First-principles data

## LaFeGe2O7 (space group P21/c, no. 14)
r²SCAN+U and HSE06 results
band center of the strongest IR absorption: 689 cm-1
intensity of the strongest IR band: 1180 km/mol
total infrared intensity: 8579 km/mol
ωLO,max: 879 cm-1

## TiVO4 (space group Cm, no. 8)
r²SCAN+U and HSE06 results
band center of the strongest IR absorption: 451 cm-1
intensity of the strongest IR band: 2293 km/mol
total infrared intensity: 11247 km/mol
ωLO,max: 934 cm-1

## KSn(SO4)F (space group P-1, no. 2)
r2SCAN results
band center of the strongest IR absorption: 1049 cm-1
intensity of the strongest IR band: 1351 km/mol
total infrared intensity: 4704 km/mol
ωLO,max: 1219 cm-1

## NH4FeBr3 (space group P1, no. 1)
r²SCAN+U+rVV10 and HSE06 results
band center of the strongest IR absorption: 3268 cm-1
intensity of the strongest IR band: 687 km/mol
total infrared intensity: 5106 km/mol
ωLO,max: 3447 cm-1

## Ag3AuF12 (space group P-1, no. 2)
PBEsol+U results
band center of the strongest IR absorption: 484 cm-1
intensity of the strongest IR band: 1023 km/mol
total infrared intensity: 3335 km/mol
ωLO,max: 639 cm-1

## Sr2Mn(OH)6 (space group P21/c)
r²SCAN+U and HSE06 results
band center of the strongest IR absorption: 3723 cm-1
intensity of the strongest IR band: 652 km/mol
total infrared intensity: 7214 km/mol
ωLO,max: 3734 cm-1

## CsAlO2 (cesium aluminate) (space group Fd-3m, no. 227)
r2SCAN results
band center of the strongest IR absorption: 855 cm-1
intensity of the strongest IR band: 1353 km/mol
total infrared intensity: 2309 km/mol
ωLO,max: 924 cm-1

## MoO3 (space group Pc)
r²SCAN+rVV10 and r²SCAN results
band center of the strongest IR absorption: 645 cm-1
intensity of the strongest IR band: 1355 km/mol
total infrared intensity: 7402 km/mol
ωLO,max: 1022 cm-1

## β-sodium borohydride (space group P42/nmc, no. 137)
r2SCAN results
band center of the strongest IR absorption: 2394 cm-1
intensity of the strongest IR band: 905 km/mol
total infrared intensity: 1848 km/mol
ωLO,max: 2458 cm-1

## Na2(NH3)3BC3N3 (space group Cmc21, no. 36)
r²SCAN+rVV10 and r²SCAN results
band center of the strongest IR absorption: 2085 cm-1
intensity of the strongest IR band: 1733 km/mol
total infrared intensity: 6719 km/mol
ωLO,max: 3554 cm-1

## Tl2Cr2O7 (thallium dichromate) (space group P-1, no. 2)
r2SCAN results
band center of the strongest IR absorption: 784 cm-1
intensity of the strongest IR band: 1986 km/mol
total infrared intensity: 5861 km/mol
ωLO,max: 1011 cm-1

## Zn2AlO2N (space group Cmc21, no. 36)
r2SCAN results
band center of the strongest IR absorption: 598 cm-1
intensity of the strongest IR band: 555 km/mol
total infrared intensity: 3906 km/mol
ωLO,max: 852 cm-1